DFT results

- InAl2As2Sb in Imm2: N12 highest phonon frequency at q = 0 for the cell used in the calculation 352.3 cm-1
- TiSb2Rh9 in P-3m1: GAM density of electronic states g(E) within roughly 0.4 eV on either side of the Fermi level 0.850 states/eV per atom
- Pt4Sb in I4/m: DFT-PBEsol E_f -0.1 eV/atom
- CsKPt3Se4 in Fmm2: rev-vdW-DF2 (remark: doubtful: it relaxed to a cell whose proportions differ from the given one's by over 8%) E_f -0.6 eV/atom
- KNa2P in Pmmn, -0.75% biaxial strain in the (001) plane: PET-OMAD-S (machine-learned potential) (remark: without LO-TO splitting) ω_max(Γ) 236 cm-1
- MgGeS2 in R-3m: PET-OMat-S (machine-learned potential) bulk modulus B_0 66 GPa
- ScRhAu2 in P4/mmm: PET-OMat-S (machine-learned potential) (remark: without LO-TO splitting) ω_max(Γ) 218 cm-1
- β1-Cu3Al in Fm-3m, (111) in-plane biaxial strain of -1%: DFT (LDA) (remark: without LO-TO splitting) ω_max(Γ) 347 cm-1
- Li2Ca2SbBi in P-6m2: PBE0 cell volume per atom 25 Å³/atom
- Sn8GeSi in I-4: DFT-PBEsol frequency of the lowest Γ-point optical mode (negative values denote imaginary frequencies) 51.77 cm-1
- cubic double perovskite strontium aluminum tantalate: GW (G0W0 from r2SCAN) calculated band-gap energy 5.7 eV
- AgScSiSe4 in I-4: r2SCAN+SOC E_f -0.9 eV/atom